revTPSS gives BeZn2Hg2Te5 (Pm) a ΔHf of -0.21 eV per atom. HSE06 predicts that Cu7Ag3 (P4/mmm, no. 123) (remark: doubtful: it includes the strain energy of another functional's geometry) has a ΔHf of 0.05 eV per atom.